G0W0@ωB97X-D3(BJ)//ωB97X-D3(BJ) gives gaseous BCl2(hmds) (name: (bis(trimethylsilyl)amino)dichloroborane) (remark: not checked against measurements) a binding energy of occupied level 18, counted from the highest, with levels of like energy grouped of 22.2 eV, a binding energy of occupied level 19, counted from the highest, with levels of like energy grouped of 23.1 eV, a binding energy of occupied level 20, counted from the highest, with levels of like energy grouped of 24.9 eV, a binding energy of occupied level 21, counted from the highest, with levels of like energy grouped of 25.2 eV and a binding energy of occupied level 22, counted from the highest, with levels of like energy grouped of 26.6 eV.